HSE06 hybrid DFT gives ordered W0.5Mo0.5Se0.5Te1.5 [#156] a calculated bandgap energy of 0.7 eV.

mBJ predicts that SrMgSn2O6 [#146] has a calculated bandgap energy of 4.3 eV.

When NiB (Cmcm) is measured, the band gap is 0 eV (metallic, no gap). HSE06 hybrid DFT gives CrB-type nickel monoboride a calculated bandgap energy of 0.0 eV.

HSE06+D3(BJ) gives chromium disulfide [#42] a calculated bandgap energy of 1.1 eV.

r2SCANh predicts that LuBiC3N6 [#146] (+2% (0001) biaxial strain) has a calculated bandgap energy of 4.0 eV.

HSE12 gives HgMg4S5 [I-4] a calculated bandgap energy of 3.8 eV.

OFR2 gives MnAu4Zn3 [#139] a calculated bandgap energy of 0.0 eV.

rVV10 gives C10H6B2F4N4 [#12] a calculated bandgap energy of 3.5 eV.